Computed values

Mg₂MnSe₃ (Imm2, #44) by r2SCAN+rVV10 → r.m.s. amplitude of vibration of selenium parallel to the a axis at 298 K 0.120 Å, b-axis RMS displacement of Se at 298 K 0.118 Å, square root of the c-axis mean-square displacement (MSD) of Se at 298 K 0.124 Å